First-principles data

Within r²SCAN, Ba2PdAu3Zn4 [P-4m2] is found to have an avg. Bader vol. (Ba) of 25.6 Å³, an avg. Bader vol. (Pd) of 23.1 Å³, an avg. Bader vol. (Au) of 27.8 Å³ and an avg. Bader vol. (Zn) of 16.1 Å³.